[HSE] β-Ga₂O₃ [C2/m, No. 12], (Mg_Ga–Be_Ga) defect complex, charge -1, spin 1/2, on the Ga site with 4 O at a mean 1.84 Å and the Ga site with 6 O at a mean 2.00 Å, about C1 symmetry, nucleus: Ga with 4 O at 1.83 to 1.86 Å, 3.53 Å from the atom with the most spin (remark: the isotropic part lacks core polarization): principal ⁶⁹Ga hyperfine value (smallest in size) = -10.9 MHz, principal ⁶⁹Ga hyperfine value (middle in size) = -11.9 MHz, principal ⁶⁹Ga hyperfine value (largest in size) = -12.2 MHz
[HSE] wurtzite GaN [P63mc], Fe on Ga's site next to Mg on Ga's site, charge 0, spin 2, about Cs symmetry, nucleus: Ga with 4 N at 1.94 to 1.99 Å, 3.18 Å from the atom with the most spin, mean of 2 alike (remark: the isotropic part lacks core polarization): principal ⁶⁹Ga hyperfine value (smallest in size) = 10.8 MHz, principal ⁶⁹Ga hyperfine value (middle in size) = 11.3 MHz, principal ⁶⁹Ga hyperfine value (largest in size) = 13.1 MHz
[HSE] zinc-blende GaAs [F4̄3m, No. 216], (V_As–Sn_Ga) defect complex, charge +1, spin 1/2, about Cs symmetry, nucleus: Ga with 3 As at 2.48 to 2.50 Å, with the most spin (remark: this charge is never the stable one; the isotropic part lacks core polarization): principal ⁶⁹Ga hyperfine value (smallest in size) = 1953 MHz, principal ⁶⁹Ga hyperfine value (middle in size) = 1954 MHz, principal ⁶⁹Ga hyperfine value (largest in size) = 2151 MHz
[HSE] rutile SnO₂, (Zn_Sn–Ga_Sn) defect complex, charge -2, spin 1/2, about Cs symmetry, nucleus: Ga with 6 O at 1.93 to 2.09 Å, part of the defect, 2.09 Å from the atom with the most spin (remark: the isotropic part lacks core polarization): principal ⁶⁹Ga hyperfine value (smallest in size) = -46.0 MHz, principal ⁶⁹Ga hyperfine value (middle in size) = -46.2 MHz, principal ⁶⁹Ga hyperfine value (largest in size) = -47.2 MHz
[HSE] InGaZnO₄ [P2/m, No. 10], Re_Ga defect, Ga and Zn ordered in rows, charge +2, spin 1, about Cs symmetry, nucleus: Ga with 4 O at 1.85 to 1.91 Å, 3.26 Å from the atom with the most spin (remark: the isotropic part lacks core polarization): principal ⁶⁹Ga hyperfine value (smallest in size) = 38.5 MHz, principal ⁶⁹Ga hyperfine value (middle in size) = 38.8 MHz, principal ⁶⁹Ga hyperfine value (largest in size) = 44.0 MHz